* Au(111) on B-ended ScB2(0001) (aluminium diboride structure): r2SCAN+rVV10 work of adhesion (at most twice the metal's surface energy) 1.95 J/m²